Computed values

| crystal | symmetry | theory | result |
|---|---|---|---|
| monoclinic LiTlScBr₅ | C2/c, #15 | r²SCAN+rVV10 | nearest-neighbour Li–Br distance 2.47 Å; nearest-neighbour Sc–Br distance 2.63 Å; nearest-neighbour Tl–Br distance 3.24 Å |
| orthorhombic BaSrPdSi₃ | Fmmm, #69 | r²SCAN | interband contribution to ε2 at 3 eV 12; interband contribution to ε2 at 5 eV 6.0 |
| monoclinic Rb₇Mn₁₂Sb₁₂ | C2/m, #12 | r²SCAN+rVV10 | 4p-projected electron count per Rb site in the occupied bands 6.0; Rb 4p-band center vs. EF (occupied states) -12.08 eV; 3d-projected electron count per Mn site in the occupied bands 5.5; Mn 3d-band center vs. EF (occupied states) -3.36 eV; 5s-projected electron count per Sb site in the occupied bands 1.7; Sb 5s-band center vs. EF (occupied states) -9.23 eV |
| NiSbTe | P21/c | r²SCAN | lightness (L*) 80; CIELAB a* -1; b* value 0.00; CIELAB chroma C* 1 |
| monoclinic Sc₄Zr₂N₃S₃ | C2/c, #15 | r²SCAN | zirconium electric field gradient (Vzz) 1.04 ×10²¹ V/m²; EFG asymmetry parameter η at the Zr site 0.08; abs(CQ) for Zr 4.43 MHz; highest zero-field quadrupole resonance frequency of the Zr nuclei 1.33 MHz |
| La₂Zr₂O₇ pyrochlore | - | r²SCAN | electron effective mass for density of states calculations 1.3 m₀; Nc at 300 K 3.6e+19 per cm³; splitting between the lowest and second-lowest conduction bands 0.46 eV; hole effective mass mh* 1.8 m₀; hole DOS mass mdh 6.0 m₀; effective density of states at the valence band edge at 300 K 3.7e+20 per cm³ |
| orthorhombic CsBrF₄ | Immm, #71 | GW (G0W0 from r²SCAN) | calculated direct gap Eg^dir 7.53 eV; quasi-particle pole strength at the valence band top 0.81; Z_CBM 0.83; calculated electronic band gap Eg with SOC included 7.50 eV; calculated minimum direct band gap with spin-orbit coupling 7.50 eV |
| Hf4ZnGe | P4/mcc | r²SCAN | lightness (L*) 74; CIELAB a* 1; b* value 1; CIELAB chroma C* 1 |
| La5CoAu2N | Cmc21 | r²SCAN | abs(CQ) for N 0.473 MHz; highest zero-field quadrupole resonance frequency of the N nuclei 0.422 MHz |
| orthorhombic LaAg₂SbSe₄ | Imma, #74 | r²SCAN with spin–orbit coupling | valence-band spin splitting 0.00 meV; spin-splitting coefficient αVB 0.00 eV Å; conduction-band spin splitting 0.00 meV; coefficient α of the linear-in-k spin splitting in the conduction band 0.00 eV Å |
| LaCrO4F | C2/m | r²SCAN | lanthanum electric field gradient (Vzz) -6.67 ×10²¹ V/m²; EFG asymmetry parameter η at the La site 0.48; abs(CQ) for La 33.2 MHz; highest zero-field quadrupole resonance frequency of the La nuclei 6.95 MHz; chromium electric field gradient (Vzz) 3.15 ×10²¹ V/m²; EFG asymmetry parameter η at the Cr site 0.42 |
| triclinic AuTe₂S | P1̄, #2 | r²SCAN+rVV10 | elastic stiffness C11 65.0 GPa; elastic stiffness C12 11.4 GPa; elastic stiffness C13 12.5 GPa; elastic stiffness C22 30.5 GPa; elastic stiffness C23 12.1 GPa; elastic stiffness C33 25.0 GPa |